First-principles data

Calculations on the reaction Al3Sc(s) + AlI3(g) → ScI3(s) + 4 Al(s) with r²SCAN+rVV10//rev-vdW-DF2 (remark: this method missed its lab check, putting depositions too far uphill) yield an electronic reaction energy of -2.00 eV, a reaction free energy with each gas at 1 bar (200 °C) of -1.14 eV, a reaction free energy with each gas at 1 bar (300 °C) of -0.98 eV and a reaction free energy with each gas at 1 bar (400 °C) of -0.82 eV.

With DLPNO-CCSD(T)/CBS//B3LYP-D4 plus ωB97M-V/SMD solvation, we obtain for the aqueous oxidation of the Si-H bond of SiHF2-H by H2O2 (3 further explicit waters, etchant at 1 mol/L, multistep oxidation) (remark: this method missed its lab check; the change with temperature is unreliable) a log10 of the Eyring rate per bond in s⁻¹ (80 °C, 1 mol/L of etchant) of -1.6.

Calculations on random substitution of nitrogen by chlorine in cubic hafnium mononitride [Fm-3m, no. 225] (N-site fraction 24%, overall site fraction 12.0/100, no phonons, direction-averaged) with PBEsol + Kubo-Greenwood (remark: not checked against measurements; over 15% unsure, as the sampled cells differ; the lattice partly rebuilt itself on relaxing; a cell changed shape, which a film might not allow; not fully relaxed) yield a residual resistivity of 103 μΩ cm and a residual resistivity per defect concentration of 8.6 μΩ cm per % of sites.

With r²SCAN ΔSCF on r²SCAN+rVV10 geometries, we obtain for a C atom (in C3H10HfNO2; bonded to 3 H and C) of the adsorbed product of the step O-Hf(NEtMe)2(OH)* + H2O → O-Hf(NEtMe)(OH)2* + HNEtMe (earlier: Hf(NEtMe)4 binds at O-H and loses NEtMe as HNEtMe, then H2O replaces the grafted group's NEtMe with OH, releasing HNEtMe) on silanol-terminated SiO2 (α-cristobalite, (101) face) with 4.9 single ≡Si–OH sites per nm² (adsorbed at an areal density of 0.61/nm²) (remark: its lab check passed, but had no case like this; the product may have lower forms) a core-level C 1s binding energy (from the vacuum level of the adsorbate-free surface, calibrated to one measured line) of 290.30 eV.

Calculations on an O atom (bonded to 4 In; 3.01 Å from the defect) at an O vacancy holding one H (charge +1; as H on metal; the missing O was bonded to 3 In and 1 Zn; nearest metals Zn at 1.7 Å, In at 2.2 Å, In at 2.5 Å, In at 2.6 Å and In at 3.4 Å) in amorphous indium gallium zinc oxide with an atomic ratio of In:Ga:Zn = 3:1:2 with r²SCAN (remark: such values missed their lab check; a learned potential made the glass; includes a lasting rearrangement of the glass) yield a quadrupole coupling C_Q of ¹⁷O of 1.44 MHz and a field-gradient asymmetry η of 0.72.

Calculations on the gas-phase dissociation n-C6H14⁺ → nBu + C2H5⁺ (parent molecule: hexane) with ωB97M-V//ωB97X-D3(BJ) (remark: not checked against measurements) yield a dissociation energy at 0 K of 1.85 eV.

With r²SCAN+rVV10, we obtain for H2 adsorbed on a full inhibitor layer of acetic acid (bound by AcOH → C2H3O* + O* + ½ H2; 3.9 per nm²) on bare Mo(110) (1.54 nm² cell) a shortest distance from the molecule's H to the surface's O of 2.67 Å and a net Bader charge of the adsorbed molecule of 0.00 e.

Calculations on Nb incorporated on the Al sublattice in α-aluminum oxide (RTA at 300 K, q = -1, S = 3/2, n_def = 1×10²⁰ cm⁻³, without phonon–carrier scattering) with r²SCAN + T-matrix and Boltzmann transport (remark: this method missed its lab check on dopants that give free carriers; the defect's scattering is probably a little low; leaves out scattering by the defect's spin or reorientation) yield a phonon frequency (below which 50% of the heat is carried) of 3.9 THz and a phonon mean free path (below which 50% of the heat is carried) of 43 nm.

Calculations on the sodium–osmium neutral-atom pair in isolation (lowest electronic state obtained, classical binary collision, repulsive part of the potential only, energy in the centre-of-mass frame) with scalar-relativistic LDA (remark: not checked against measurements) yield a momentum-transfer cross section (at 100 eV) of 3.56 Å², a momentum-transfer cross section (at 300 eV) of 2.15 Å², a momentum-transfer cross section (at 1000 eV) of 1.11 Å² and a momentum-transfer cross section (at 3000 eV) of 0.558 Å².

With r²SCAN+rVV10//rev-vdW-DF2, we obtain for the crystal-to-vapor transition 1/2 Al2I6 → AlI3 (molecular crystal, space group P21/c, Z = 2 in the primitive cell) (remark: the same calculation in rev-vdW-DF2 missed its lab check on differences between like compounds) a static sublimation energy (no vibrations) of 109.7 kJ/mol and a sublimation enthalpy at 298 K of 104.9 kJ/mol.

With r²SCAN+rVV10, we obtain for 4L-WSe2 with an AbA–BcB–CaC–AbA stacking sequence (notation starts at the bottom, capitals mark anions, charge added by symmetric dual gating, carriers thermalized at 300 K, structure kept fixed, step is the potential change from the lower vacuum to the upper, each extrapolated to the plane centered between the outermost atoms) (remark: this method missed its lab check) an electrostatic potential step with 3×10¹³ holes per cm² of -33.7 mV, an electrostatic potential step with 1×10¹³ holes per cm² of -90.5 mV, an electrostatic potential step with 0.3×10¹³ holes per cm² of -125.5 mV, an electrostatic potential step with no carriers of -143.7 mV, an electrostatic potential step with 0.3×10¹³ electrons per cm² of -120.4 mV and an electrostatic potential step with 1×10¹³ electrons per cm² of -77.1 mV.

Calculations on a C vacancy with 3 N in place of 3 Si beside it (charge +3; 3.7 Å into the 4H-SiC from the interface at the Si face (0001) of 4H-SiC; nearest its centre are C at 1.8 Å, N at 2.3 Å and Si at 2.4 Å) in a stack of SiO2/4H-SiC structure with polar interfaces with PBEsol on HSE06 geometries (remark: atoms' shifts narrowly missed their lab check; one small model of the interface; includes a wider rearrangement of the stack; atoms move off their sites) yield an initial-state C 1s binding-energy shift caused by the defect (one atom 5.2 Å from the defect's centre) of 0.84 eV and an initial-state C 1s binding-energy shift caused by the defect (one atom 6.3 Å from the defect's centre) of 0.63 eV.

With HSE06-D3(BJ)//r²SCAN+rVV10 with a ωB97M-V cluster correction, we obtain for the reaction GeH3* + H* → GeH2* + H2(g) (elimination from an adsorbed fragment; the group's H leaves with the other site's H, and its Ge atom bonds to that site) at the two atoms of one dimer (Si-GeH3 and Si-H) on Si(001)-(2×1):H surface, apart from the reacting sites (A = 2.36 nm² per surface cell) (remark: not checked against measurements; a lower path may exist; the saddle may be that of another motion) an activation barrier of 2.82 eV and a reverse barrier (from the adsorbed products) of 1.45 eV.

Calculations on an In atom (bonded to 5 O at 2.10 to 2.18 Å) in amorphous InGaZnO4 of low density (4.75 g/cm³) (defect-free, quenched sample 6) with HSE06 on r²SCAN geometries (remark: such values missed their lab check, which had only other elements; a learned potential made the glass) yield a quadrupole coupling C_Q of ¹¹⁵In of 257 MHz.

With HSE06 on r²SCAN geometries, we obtain for an In atom (bonded to 6 O; to 5 O without the defect; 2.56 Å from the defect) at interstitial H (charge +1; as a hydroxyl; nearest metals Zn at 2.5 Å, In at 2.6 Å, In at 2.7 Å, In at 2.9 Å and In at 3.2 Å) in amorphous indium gallium zinc oxide with an atomic ratio of In:Ga:Zn = 2:1:1 (remark: such values missed their lab check, which had only other elements; a learned potential made the glass) a quadrupole coupling C_Q of ¹¹⁵In of 248 MHz.

Calculations on a Ga atom (bonded to 4 O; 2.46 Å from the defect) at interstitial H (charge +1; as a hydroxyl; nearest metals Ga at 2.5 Å, Ga at 2.5 Å, Zn at 2.6 Å, Zn at 2.9 Å and Ga at 3.1 Å) in a-GaZnO (Ga:Zn = 5:1) with HSE06 on r²SCAN geometries (remark: such values missed their lab check; a learned potential made the glass) yield a quadrupole coupling C_Q of ⁷¹Ga of -26.4 MHz.

With r²SCAN+rVV10, we obtain for Na incorporated on the Zn sublattice in cubic zinc telluride [F-43m, no. 216] a Bader charge of the Na atom (defect charge -1) of 0.79 e.

With scalar-relativistic MP2, we obtain for the niobium–tin neutral-atom pair in isolation (lowest-lying state found, measured from the free-atom dissociation limit) (remark: not checked against measurements) an interaction energy (1.8 Å apart) of 7.804 eV, an interaction energy (2 Å apart) of 2.034 eV, an interaction energy (2.2 Å apart) of -1.125 eV and an interaction energy (2.4 Å apart) of -2.174 eV.

With optB88-vdW//rev-vdW-DF2, we obtain for atomic H adsorbed on Si-terminated CoSi2(111) precovered with 1.3 Co(Cp) per nm² (in-plane cell area 1.49 nm²) (remark: the same calculation in rev-vdW-DF2 missed its lab check on clean surfaces) a formation energy (against H2(g)) of -0.24 eV.

Calculations on the gas-phase reaction Ti(OMe)3(OtBu) → Ti(OMe)3 + OtBu with a collision-limit estimate on r²SCAN-D4//PBE0-D3(BJ) (remark: not checked against measurements) yield a log10 of an upper bound on the high-pressure rate constant in s⁻¹ (200 °C) of -23.6, a log10 of an upper bound on the high-pressure rate constant in s⁻¹ (300 °C) of -15.8 and a log10 of an upper bound on the high-pressure rate constant in s⁻¹ (400 °C) of -10.2.

Calculations on an inhibitor layer of 1,2-ethanedithiol (bound by ethanedithiol → C2H5S2* + ½ H2) on bare (100) face of TiN (1.78 nm² supercell, coverage of 0.6 molecules/nm²) with r²SCAN+rVV10 yield a fraction of the surface covered by the molecules' van der Waals spheres of 0.16, a diameter of the widest opening of 12.1 Å and a mean height of the molecules' top atoms above the surface of 4.6 Å.

With r²SCAN+rVV10 on rev-vdW-DF2 geometries, we obtain for an ordered monolayer of the phosphonic acid C8H19O3P (R-PO(OH)2 → RPO3* + H2, R = octyl) on pristine Cu(100) (remark: not checked against measurements; a small difference, which magnifies errors) a reaction energy per added molecule (on going from 3.94 to 4.51 per nm², negative if favourable) of 0.0 eV and a reaction energy per added molecule (on going from 4.51 to 5.26 per nm², negative if favourable) of 2.5 eV.

Calculations on orthorhombic palladium monosilicide [Pnma, no. 62] (ideal stoichiometry) with RPBE + transition-state theory with r²SCAN vibrations (remark: the same calculation in r2SCAN missed its lab check on diffusion in compounds; a lower path may exist) yield a Arrhenius activation energy at 300 °C of the net-transport (not tracer) diffusivity of whole formula units (along b) of 2.10 eV, a log10 of the net-transport (not tracer) diffusivity of whole formula units in cm²/s at 100 °C (along b) of -29.7, a log10 of the net-transport (not tracer) diffusivity of whole formula units in cm²/s at 300 °C (along b) of -19.8 and a log10 of the net-transport (not tracer) diffusivity of whole formula units in cm²/s at 400 °C (along b) of -17.1.

With RPBE//r²SCAN+rVV10, we obtain for the etch step *RuO2F + *F → RuO2F2(g) (the Ru is an adatom, and takes F from the terrace) on Ru(0001) with 4.0×10¹⁴ F/cm² on its terrace (surface area of 1.01 nm² per cell) (remark: not checked against measurements; a higher saddle may lie on the way; the path was followed in a higher electronic state) an overall barrier (largest rise from any state to a later one, desorption included) of 3.32 eV.